DFT results

According to WC, orthorhombic ordered Ba<sub>0.5</sub>Sr<sub>0.5</sub>PbO<sub>3</sub> (space group Imm2, No. 44) (+4.5% shear strain between [100] and [010]) has a directionally averaged hole effective mass (harmonic mean) of 2.057 m0, an E<sub>strain</sub> of 2.743 meV atom⁻¹ and a shear stress τ of 1.291 GPa.